cubic TiS2 (Fd-3m), Ge substituting for Ti, 1 in 16
functional: HSE
remark: doubtful: it includes the strain energy of another functional's geometry
substitution energy: 4.2 eV

Mn3GaC (R-3m), Si substituting for Ga, 1 in 7
functional: r²SCAN
substitution energy: 0.6 eV

Hf2Nb2In (No. 139), Zn-for-In substitution, substitution level 1/5
functional: GGA-PBEsol
substitution energy: 0.2 eV

Sn8Ge3Si5 (Pm), As substituting for Sn (site 2 of 8), 1 in 16
functional: r²SCAN+SOC
remark: doubtful: it includes the strain energy of another functional's geometry
substitution energy: 0.1 eV

Ge5Si7 (No. 115), Al-for-Si substitution (site 1 of 4), substitution level 1/28
functional: PET-OMat-S (machine-learned potential)
substitution energy: 0.3 eV

Sc6BSe5 (C2/m), Br substituting for Se (site 3 of 3), 1 in 15
functional: HSE
substitution energy: 1.5 eV

Y2IrRh3Ge4 (No. 21), Bi-for-Ge substitution (next to 1 Ge and 4 Rh), substitution level 1/12
functional: r²SCAN
substitution energy: 2.0 eV

SrScAgTe3 (P21/m), Cu substituting for Ag, 1 in 4
functional: GGA-PBEsol
substitution energy: 0.2 eV

Cd2Zn5Te7 (P1), Cu substituting for Zn (site 2 of 5), 1 in 10
functional: HSE
remark: doubtful: it includes the strain energy of another functional's geometry
substitution energy: 1.5 eV

Hf2SnGeO8 (Pm), Ga substituting for Sn, 1 in 4
functional: r²SCAN
substitution energy: 1.6 eV

Sc2Rh5B2Ge (No. 127), Ti-for-Sc substitution, substitution level 1/8
functional: r²SCAN+SOC
remark: doubtful: it includes the strain energy of another functional's geometry
substitution energy: 1.0 eV

YB2C2 (No. 140), Sr-for-Y substitution, substitution level 1/8
functional: BEEF-vdW
remark: doubtful
substitution energy: 0.8 eV

majindeite (Mg2Mo3O8), In-for-Mg substitution (6-fold site), substitution level 1/4
functional: r²SCAN
remark: doubtful: a label or description may not fit the structure that was computed
substitution energy: 3.0 eV

TaTe4 (No. 15), Ga-for-Ta substitution, substitution level 1/6
functional: r²SCAN
substitution energy: 1.9 eV

In2S2Se (No. 15), Pb-for-In substitution, substitution level 1/12
functional: MACE-MPA-0 (machine-learned potential)
substitution energy: 0.8 eV

stannite-type Cu2ZnSnS4, Cd-for-Cu substitution, substitution level 1/10
functional: r²SCAN
substitution energy: 0.4 eV

Sc4Zn (No. 139), Ga-for-Zn substitution, substitution level 1/5
functional: MACE-MPA-0 (machine-learned potential)
substitution energy: -0.6 eV

CuSn2 (No. 225), Ga-for-Sn substitution, substitution level 1/16
functional: optB88-vdW
remark: doubtful: it includes the strain energy of another functional's geometry
substitution energy: -0.2 eV

monoclinic wolframite ScNbO4, Hf-for-Nb substitution, substitution level 1/4
functional: GGA-PBEsol
substitution energy: 0.6 eV

CaMo2O4 (No. 74), Cr-for-Mo substitution, substitution level 1/8
functional: rev-vdW-DF2
remark: doubtful: it includes the strain energy of another functional's geometry
substitution energy: -1.2 eV

Sr2Au4Ge3Sb (No. 21), La-for-Sr substitution, substitution level 1/6
functional: HSE
substitution energy: -0.8 eV

V3SiC (Cmcm), N substituting for C, 1 in 6
functional: MS-B86bl
remark: doubtful: it includes the strain energy of another functional's geometry
substitution energy: -0.9 eV

Ti4InGeN2 (No. 187), O-for-N substitution, substitution level 1/8
functional: LDA
remark: doubtful: it includes the strain energy of another functional's geometry
substitution energy: -0.8 eV

AgCu3Al6 (No. 156), Si-for-Al substitution (site 2 of 6), substitution level 1/18
functional: TM
remark: doubtful: it includes the strain energy of another functional's geometry
substitution energy: 0.6 eV